Computed values

ordered Sc₀.₈₇₅Al₀.₁₂₅N in #10, arsenic incorporated on the nitrogen sublattice (As_N) (site 3 of 4), site fraction 1/16; r2SCAN+rVV10; theoretical energy gap between occupied and unoccupied states: 0.076 eV
ZnC4H2O4 in C2/c, P substituting for C (next to 1 H), 12.5% P; evGW0@r2SCAN; theoretical energy gap between occupied and unoccupied states: 3.737 eV
ordered HgS₀.₂₅Se₀.₅Te₀.₂₅ in #25, zinc incorporated on the mercury sublattice (Zn_Hg) (next to 2 Se and 2 Te), site fraction 1/16; DFT-LDA; theoretical energy gap between occupied and unoccupied states: 0.000 eV
two-layer pseudowollastonite (CaSiO3) in C2/c, Bi substituting for Si (site 1 of 2), 1 in 6; GW (G₀W₀@r2SCAN); theoretical energy gap between occupied and unoccupied states: 3.323 eV
In2Al2AsSb3 in P-4m2, neutral As-on-Sb antisite (next to 4 In), 32-atom cell; GGA-PBEsol; theoretical energy gap between occupied and unoccupied states: 0.049 eV
Ba2GeBi2 in C2/m; vdW-DF3-opt1; theoretical energy gap between occupied and unoccupied states: 0.000 eV
VH₄O₂Cl₂ in #12, sulfur incorporated on the chlorine sublattice (S_Cl), site fraction 1/10; PBE0 (remark: not the ground state); theoretical energy gap between occupied and unoccupied states: 2.016 eV; total spin moment per cell: 14 μ_B; highest spin magnetic moment among all atomic sites: 2.416 μ_B
Ag₂CdSnSe₄ in #6, chlorine incorporated on the selenium sublattice (Cl_Se) (site 1 of 4), x_Cl = 6.25%; GGA-PBEsol; theoretical energy gap between occupied and unoccupied states: 0.000 eV
ZrSnS₂Se₂ in #12; SOGGA; theoretical energy gap between occupied and unoccupied states: 0.000 eV
GeSb2Te4 in R3m, V substituting for Sb (site 2 of 2), 1 in 8; DFT-LDA; theoretical energy gap between occupied and unoccupied states: 0.000 eV
rock-salt SnSe in Fm-3m, Mn substituting for Sn, 1 in 16; N12; theoretical energy gap between occupied and unoccupied states: 0.000 eV
Hf₂SnS₄Se₂ in #156, bismuth incorporated on the sulfur sublattice (Bi_S) (site 4 of 4), site fraction 1/16; r2SCAN+rVV10; theoretical energy gap between occupied and unoccupied states: 0.000 eV
InAl₂BN₄ in #111, neutral indium monovacancy (V_In), 32-atom supercell; PBEsol+D3; theoretical energy gap between occupied and unoccupied states: 0.415 eV
Gd₅V₂O₁₂ in #5; HSE; theoretical energy gap between occupied and unoccupied states: 2.316 eV; highest spin magnetic moment among all atomic sites: 6.936 μ_B
ordered Sn₀.₂₅Ge₀.₇₅O₂ in #10, gallium incorporated on the tin sublattice (Ga_Sn), site fraction 1/4; HSE; theoretical energy gap between occupied and unoccupied states: 0.000 eV
MgPt3O8 in R-3m, neutral Pt-on-Mg antisite, 48-atom cell; r2SCAN+D3(BJ)-ATM; theoretical energy gap between occupied and unoccupied states: 0.000 eV
spinel ZnGa₂O₄, selenium incorporated on the zinc sublattice (Se_Zn), site fraction 1/4; vdW-DF3-opt1; theoretical energy gap between occupied and unoccupied states: 0.455 eV
Ti₃Sn₁₂S₁₅P₂Se₁₃ in #8, pair in the far arrangement; rVV10 (remark: doubtful: the moment doesn't fit the electron count, so bands are partly filled on this k-mesh); theoretical energy gap between occupied and unoccupied states: 0.000 eV
Ba₂SrPbSe₄ in #10, neutral lead-on-selenium antisite (Pb_Se) (next to 3 Ba, 2 Pb and 1 Sr), 32-atom supercell; GGA-PBEsol; theoretical energy gap between occupied and unoccupied states: 0.000 eV
CaTiGeO₅ in #15, phosphorus incorporated on the oxygen sublattice (P_O) (next to 1 Ge), site fraction 1/20; GGA-PBEsol; theoretical energy gap between occupied and unoccupied states: 0.530 eV
Ca2MnSe3 in Cmcm, Ga substituting for Mn, 1 in 6; r2SCAN0; theoretical energy gap between occupied and unoccupied states: 1.758 eV; total spin moment per cell: 24 μ_B; highest spin magnetic moment among all atomic sites: 4.451 μ_B
ordered Hf₀.₅Ti₀.₅S₀.₅Se₁.₅, 2D sheet; GGA-PBEsol; theoretical energy gap between occupied and unoccupied states: 0.000 eV
CsB₃H₃ in #225, neutral boron monovacancy (V_B), 28-atom supercell; HSE; theoretical energy gap between occupied and unoccupied states: 1.490 eV; total spin moment per cell: 1 μ_B; highest spin magnetic moment among all atomic sites: 0.129 μ_B
post-titanite CaGe₂O₅, vanadium incorporated on the germanium sublattice (6-fold site), site fraction 1/8; TPSSh; theoretical energy gap between occupied and unoccupied states: 2.417 eV; total spin moment per cell: 1 μ_B; highest spin magnetic moment among all atomic sites: 0.960 μ_B
ordered MoSe₁.₂₅Te₀.₇₅ in #6, neutral selenium-on-molybdenum antisite (Se_Mo) (site 3 of 4), 24-atom supercell; GAM; theoretical energy gap between occupied and unoccupied states: 0.000 eV
In5Ga3As8 in P3m1; GGA-PBEsol; theoretical energy gap between occupied and unoccupied states: 0.000 eV
Li₂CoGeS₄ in #7, tellurium incorporated on the sulfur sublattice (Te_S) (site 1 of 4), site fraction 1/16; DFT-LDA; theoretical energy gap between occupied and unoccupied states: 0.081 eV
CaIn₂O₄ in #63, neutral oxygen monovacancy (V_O) (next to 2 Ca and 3 In), 28-atom supercell; HSE; theoretical energy gap between occupied and unoccupied states: 1.525 eV
BaCaZnBi2 in Cmc21; r2SCAN+SOC; theoretical energy gap between occupied and unoccupied states: 0.000 eV
CdGa₂SiO₆ in #164, neutral oxygen monovacancy (V_O) (next to 3 Si), 40-atom supercell; GGA-PBEsol; theoretical energy gap between occupied and unoccupied states: 0.108 eV
stannite Cu2HgGeS4 in I-42m, Se substituting for S, 1 in 16; DFT-LDA; theoretical energy gap between occupied and unoccupied states: 0.090 eV
ThPdPb in F-43m, neutral Pd vacancy, 24-atom cell; HSE; theoretical energy gap between occupied and unoccupied states: 0.136 eV